Simulation summary

orthorhombic ordered PbZr$_{0.5}$Ti$_{0.5}$O$_3$ (Pmm2), relaxed from Pm
functional: PBE+U
remark: doubtful: it includes the strain energy of another functional's geometry
energy relative to the Pmm2 structure: 0.02 meV/atom